First-principles data

We ran optB86b-vdW on the (100) surface of SnTe5 (P2/m) (5.5 Å film) and found that its EA is 5.61 eV. We ran r2SCAN+D3(BJ) on S_Se (site 1 of 2) in rhombohedral Pd₃Se₄ (#166) (1 of 16 replaced) and found that its near-Fermi-level density of states (DOS, window half-width ≈ 0.4 eV) is 0.377 states/eV per atom. We ran TM on a freestanding sheet of rhombohedral Sn₃TeSe₈ (#166) (1-layer) (remark: doubtful: it includes the strain energy of another functional's geometry) and found that its formation energy from the elements is -0.30 eV/atom. When Pd substituting for Ca in cubic CaSiO3 perovskite (Pm-3m) (25% Pd) is calculated with DFT (LDA), the total spin magnetic moment of the cell is 2 μ_B and the highest spin magnetic moment among all atomic sites is 1.197 μ_B. We ran DFT-PBEsol on monoclinic Sn₂Ag₄La₃Ge₂ (#12) (remark: doubtful: it relaxed to a cell whose proportions differ from the given one's by over 8%) and found that its formation energy from the elements is -0.64 eV/atom. When tetragonal HfTe₄ (#124) is calculated with hybrid DFT (HSE06), the V/N is 31.8 Å3/atom. We ran rev-vdW-DF2 on a (10-10) film of Cu7Zn2 (about 12 Å thick, with Ag for the outermost Cu) and found that its calculated electronic band gap is 0.00 eV. We ran PET-OMat-S (machine-learned potential) on neutral Te_In (site 2 of 2) in monoclinic ordered In₀.₆Ga₀.₄Te (#12) (supercell size: 30 atoms, reference: pure elements) and found that its formation energy is 0.66 eV.